First-principles data

amorphous In-Ga-Zn oxide (In:Ga:Zn = 3:1:1), O atom (bonded to 3 In and 1 Ga; to 2 In and 1 Ga without the defect; 2.35 Å from the defect) at interstitial H (charge -1; as H on metal; nearest metals Ga at 1.6 Å, Ga at 2.1 Å, Ga at 3.1 Å, In at 3.2 Å and In at 3.2 Å) by r²SCAN (remark: such values missed their lab check; a learned potential made the glass; usually not the lowest form at this charge) → ¹⁷O quadrupolar coupling constant C_Q -3.33 MHz, asymmetry parameter η of the electric field gradient tensor 0.69
low-density amorphous InGaZnO₄ (4.75 g/cm³), O atom (bonded to 2 In and 1 Zn; 3.29 Å from the defect) at an O vacancy holding two H (charge 0; as two H on metals; the missing O was bonded to 2 In, 1 Ga and 1 Zn; nearest metals Zn at 2.0 Å, Ga at 2.4 Å, In at 2.5 Å, In at 2.5 Å and Ga at 3.3 Å) by LAK on r²SCAN geometries (remark: such values missed their lab check; a learned potential made the glass) → ¹⁷O quadrupolar coupling constant C_Q 4.55 MHz
amorphous mixed oxide of indium, gallium and zinc in the atomic proportions 4:1:1, O atom (bonded to 2 In and 1 Ga at 1.81 to 2.28 Å), defect-free, quenched sample 2 by r²SCAN (remark: such values missed their lab check; a learned potential made the glass) → ¹⁷O quadrupolar coupling constant C_Q 4.64 MHz, asymmetry parameter η of the electric field gradient tensor 0.49
a-InGaO (In:Ga = 3:1), O atom (bonded to 3 In and 1 Ga; 2.68 Å from the defect) at an O vacancy holding two H (charge +2; as one H on metal and a hydroxyl; the missing O was bonded to 2 In and 2 Ga; nearest metals Ga at 2.0 Å, In at 2.2 Å, Ga at 2.2 Å, In at 2.7 Å and Ga at 3.4 Å) by LAK on r²SCAN geometries (remark: such values missed their lab check; a learned potential made the glass) → ¹⁷O quadrupolar coupling constant C_Q 2.68 MHz
amorphous mixed oxide of indium, gallium and zinc in the atomic proportions 2:1:1, O atom (bonded to 3 In and 1 Ga; 3.67 Å from the defect) at interstitial H (charge -1; as H on metal; nearest metals In at 1.8 Å, In at 1.9 Å, Ga at 2.8 Å, In at 3.4 Å and Ga at 3.5 Å) by LAK on r²SCAN geometries (remark: such values missed their lab check; a learned potential made the glass; usually not the lowest form at this charge) → ¹⁷O quadrupolar coupling constant C_Q -3.47 MHz
amorphous mixed oxide of indium, gallium and zinc in the atomic proportions 1:1:4, O atom (bonded to 1 In and 2 Ga; 2.98 Å from the defect) at an O vacancy (charge 0; the missing O was bonded to 1 Ga and 2 Zn; nearest metals Zn at 1.5 Å, Ga at 1.6 Å, Zn at 1.8 Å, Zn at 3.4 Å and In at 3.6 Å) by HSE06 on r²SCAN geometries (remark: such values missed their lab check; a learned potential made the glass) → ¹⁷O quadrupolar coupling constant C_Q 5.33 MHz
amorphous mixed oxide of indium, gallium and zinc in the atomic proportions 3:1:2, O atom (bonded to 2 Ga and 1 Zn; to 1 In, 2 Ga and 1 Zn without the defect; 3.29 Å from the defect) at interstitial H (charge +1; as a hydroxyl; nearest metals Zn at 2.5 Å, In at 2.5 Å, Zn at 2.7 Å, In at 2.8 Å and Ga at 3.5 Å) by HSE06 on r²SCAN geometries (remark: such values missed their lab check; a learned potential made the glass; includes a lasting rearrangement of the glass) → ¹⁷O quadrupolar coupling constant C_Q 4.65 MHz
amorphous In-Zn oxide (In:Zn = 1:2), O atom (bonded to 2 In and 2 Zn; 3.71 Å from the defect) at interstitial H (charge +1; as a hydroxyl; nearest metals Zn at 2.3 Å, In at 2.6 Å, In at 2.8 Å, In at 2.9 Å and Zn at 3.2 Å) by HSE06 on r²SCAN geometries (remark: such values missed their lab check; a learned potential made the glass) → ¹⁷O quadrupolar coupling constant C_Q 3.25 MHz
amorphous In₂O₃, O atom (bonded to 3 In; 3.75 Å from the defect) at interstitial H (charge -1; as H on metal; nearest metals In at 1.9 Å, In at 2.0 Å, In at 2.8 Å, In at 2.8 Å and In at 3.1 Å) by HSE06 on r²SCAN geometries (remark: such values missed their lab check; a learned potential made the glass; usually not the lowest form at this charge; includes a lasting rearrangement of the glass) → ¹⁷O quadrupolar coupling constant C_Q 5.72 MHz
a-InGaO (In:Ga = 1:2), O atom (bonded to 3 Ga; 2.33 Å from the defect) at an O vacancy holding two H (charge +2; as one H on metal and a hydroxyl; the missing O was bonded to 4 Ga; nearest metals Ga at 1.8 Å, Ga at 2.0 Å, Ga at 2.2 Å, Ga at 2.2 Å and Ga at 3.3 Å) by HSE06 on r²SCAN geometries (remark: such values missed their lab check; a learned potential made the glass) → ¹⁷O quadrupolar coupling constant C_Q 6.95 MHz
amorphous mixed oxide of indium, gallium and zinc in the atomic proportions 2:3:1, O atom (bonded to 3 In and 1 Zn at 2.00 to 2.23 Å), defect-free, quenched sample 1 by r²SCAN with semicore states (remark: such values missed their lab check; a learned potential made the glass) → ¹⁷O quadrupolar coupling constant C_Q 2.46 MHz
amorphous Ga-Zn oxide (Ga:Zn = 1:2), O atom (bonded to 1 Ga and 3 Zn; to 1 Ga and 2 Zn without the defect; 2.78 Å from the defect) at an O vacancy holding two H (charge 0; as two H on metals; the missing O was bonded to 2 Ga and 1 Zn; nearest metals Ga at 1.8 Å, Zn at 2.0 Å, Zn at 2.5 Å, Zn at 2.6 Å and Zn at 3.5 Å) by HSE06 on r²SCAN geometries (remark: such values missed their lab check; a learned potential made the glass; includes a lasting rearrangement of the glass) → ¹⁷O quadrupolar coupling constant C_Q 2.75 MHz
amorphous mixed oxide of indium, gallium and zinc in the atomic proportions 4:2:3, O atom (bonded to 1 In, 1 Ga and 1 Zn; to 1 In, 2 Ga and 1 Zn without the defect; 2.93 Å from the defect) at an O vacancy (charge +2; the missing O was bonded to 3 In and 1 Ga; nearest metals In at 2.0 Å, In at 2.4 Å, In at 2.7 Å, Ga at 2.9 Å and In at 3.2 Å) by LAK on r²SCAN geometries (remark: such values missed their lab check; a learned potential made the glass) → ¹⁷O quadrupolar coupling constant C_Q 6.37 MHz
amorphous mixed oxide of indium, gallium and zinc in the atomic proportions 1:3:2, O atom (bonded to 1 In, 1 Ga and 1 Zn; 3.64 Å from the defect) at interstitial H (charge -1; as H on metal; nearest metals Zn at 1.7 Å, Zn at 1.7 Å, Ga at 2.8 Å, Ga at 3.0 Å and Ga at 3.4 Å) by r²SCAN (remark: such values missed their lab check; a learned potential made the glass; usually not the lowest form at this charge) → ¹⁷O quadrupolar coupling constant C_Q 4.52 MHz, asymmetry parameter η of the electric field gradient tensor 0.12
a-InZnO (In:Zn = 1:3), O atom (bonded to 2 In and 2 Zn; 2.34 Å from the defect) at interstitial H (charge -1; as H on metal; nearest metals Zn at 1.6 Å, Zn at 1.7 Å, In at 2.7 Å, Zn at 2.7 Å and In at 2.8 Å) by HSE06 on r²SCAN geometries (remark: such values missed their lab check; a learned potential made the glass; usually not the lowest form at this charge) → ¹⁷O quadrupolar coupling constant C_Q 1.67 MHz
amorphous Ga₂O₃, O atom (bonded to 3 Ga; 2.81 Å from the defect) at an O vacancy (charge 0; the missing O was bonded to 3 Ga; nearest metals Ga at 1.6 Å, Ga at 1.6 Å, Ga at 3.0 Å, Ga at 3.1 Å and Ga at 3.8 Å) by LAK on r²SCAN geometries (remark: such values missed their lab check; a learned potential made the glass) → ¹⁷O quadrupolar coupling constant C_Q 5.66 MHz
amorphous mixed oxide of indium, gallium and zinc in the atomic proportions 10:1:1, O atom (bonded to 3 In and 1 Zn at 1.96 to 2.24 Å), defect-free, quenched sample 1 by HSE06 on r²SCAN geometries (remark: such values missed their lab check; a learned potential made the glass) → ¹⁷O quadrupolar coupling constant C_Q -1.81 MHz
amorphous In-Ga-Zn oxide (In:Ga:Zn = 5:1:3), O atom (bonded to 2 In and 1 Ga; 2.96 Å from the defect) at an O vacancy holding two H (charge +2; as one H on metal and a hydroxyl; the missing O was bonded to 3 In and 1 Zn; nearest metals In at 2.1 Å, In at 2.1 Å, In at 2.6 Å, Zn at 2.7 Å and In at 3.6 Å) by r²SCAN (remark: such values missed their lab check; a learned potential made the glass; includes a lasting rearrangement of the glass) → ¹⁷O quadrupolar coupling constant C_Q 4.47 MHz, asymmetry parameter η of the electric field gradient tensor 0.49
amorphous mixed oxide of indium, gallium and zinc in the atomic proportions 2:1:2, O atom (bonded to 2 In, 1 Ga and 1 Zn; 3.32 Å from the defect) at an O vacancy (charge +2; the missing O was bonded to 1 In and 2 Ga; nearest metals Ga at 2.6 Å, In at 2.7 Å, Ga at 2.8 Å, Zn at 3.3 Å and Ga at 3.3 Å) by HSE06 on r²SCAN geometries (remark: such values missed their lab check; a learned potential made the glass) → ¹⁷O quadrupolar coupling constant C_Q 3.27 MHz
amorphous mixed oxide of indium, gallium and zinc in the atomic proportions 2:2:1, O atom (bonded to 2 In and 1 Ga; 3.15 Å from the defect) at interstitial H (charge -1; as H on metal; nearest metals In at 1.9 Å, In at 1.9 Å, Zn at 3.0 Å, Ga at 3.3 Å and In at 3.4 Å) by HSE06 on r²SCAN geometries (remark: such values missed their lab check; a learned potential made the glass; usually not the lowest form at this charge) → ¹⁷O quadrupolar coupling constant C_Q 2.92 MHz
a-InZnO (In:Zn = 1:1), O atom (bonded to 3 In and 1 Zn; to 4 In without the defect; 3.74 Å from the defect) at interstitial H (charge -1; as a hydroxyl; nearest metals In at 2.6 Å, In at 2.7 Å, In at 2.7 Å, Zn at 2.9 Å and Zn at 3.1 Å) by HSE06 on r²SCAN geometries (remark: such values missed their lab check; a learned potential made the glass; metals trap two of the electrons, and in HSE06 such forms are almost never as stable as charge +1; includes a lasting rearrangement of the glass) → ¹⁷O quadrupolar coupling constant C_Q 3.11 MHz
amorphous In-Ga-Zn oxide (In:Ga:Zn = 5:1:6), O atom (bonded to 1 In and 3 Zn; 3.82 Å from the defect) at interstitial H (charge -1; as a hydroxyl; nearest metals Zn at 2.5 Å, In at 2.6 Å, In at 2.6 Å, Ga at 2.7 Å and Zn at 2.9 Å) by HSE06 on r²SCAN geometries (remark: such values missed their lab check; a learned potential made the glass; it may ionize in a larger cell; metals trap two of the electrons, and in HSE06 such forms are almost never as stable as charge +1) → ¹⁷O quadrupolar coupling constant C_Q 1.28 MHz
a-InGaO (In:Ga = 1:5), O atom (bonded to 2 In and 1 Ga; 3.86 Å from the defect) at an O vacancy holding two H (charge +2; as one H on metal and a hydroxyl; the missing O was bonded to 1 In and 3 Ga; nearest metals Ga at 1.9 Å, Ga at 2.2 Å, Ga at 2.3 Å, In at 2.5 Å and Ga at 3.6 Å) by r²SCAN (remark: such values missed their lab check; a learned potential made the glass) → ¹⁷O quadrupolar coupling constant C_Q 5.63 MHz, asymmetry parameter η of the electric field gradient tensor 0.45
a-InGaO (In:Ga = 2:1), O atom (bonded to 4 In; 3.42 Å from the defect) at an O vacancy (charge 0; the missing O was bonded to 2 In and 1 Ga; nearest metals In at 1.7 Å, In at 1.7 Å, Ga at 2.6 Å, Ga at 3.1 Å and Ga at 3.3 Å) by LAK on r²SCAN geometries (remark: such values missed their lab check; a learned potential made the glass; it may ionize in a larger cell) → ¹⁷O quadrupolar coupling constant C_Q -1.22 MHz